DFT results

(100) TaNi4Ga surface [C2/m], 4.2 Å thick / HSE06 / density of states within about 0.2 eV of the Fermi energy: 0.355 states/eV per atom
(11-20) PdPtGe surface [P3m1], 8.1 Å thick / v2-sregTM (remark: doubtful) / density of states within about 0.2 eV of the Fermi energy: 0.509 states/eV per atom
(100) Ti2CuH2 surface [I4/mmm], 9.3 Å thick / r2SCAN+rVV10 / density of states within about 0.2 eV of the Fermi energy: 0.601 states/eV per atom
(10-10) Sr6AlSb2 surface [P-62m], 22.4 Å thick / PBEsol / density of states within about 0.2 eV of the Fermi energy: 0.687 states/eV per atom
(001) CaRu4Sn6 surface [I-42m], 9.8 Å thick / r2SCAN / density of states within about 0.2 eV of the Fermi energy: 0.712 states/eV per atom
Ti6CoCu5 [Cmm2], (010) surface, 6.5 Å film / r2SCAN+rVV10 / density of states within about 0.2 eV of the Fermi energy: 0.778 states/eV per atom
Pd2Te3 [R-3m], (11-20) surface, 8.1 Å film / optB88-vdW / density of states within about 0.2 eV of the Fermi energy: 0.528 states/eV per atom
(100) ZrCoSi surface [Pnma], 16.0 Å thick / PBEsol / density of states within about 0.2 eV of the Fermi energy: 0.775 states/eV per atom